Computed values

## C10H16N2Se2 (P-1), at p = 1 GPa
HSE06+D3 results
calculated bandgap: 3.5 eV

## C6H4ClNO (P21), at 0.5 GPa
M06-HF results
calculated bandgap: 9.1 eV

## C49 zirconium disilicide, +1.5% axial strain in the [100] direction
MVS results
calculated bandgap: 0.0 eV
experiment: unstrained ZrSi2 (Cmcm): band gap 0 eV (metallic, no gap)

## CoNi2Si (F-43m)
SCAN results
calculated bandgap: 0.0 eV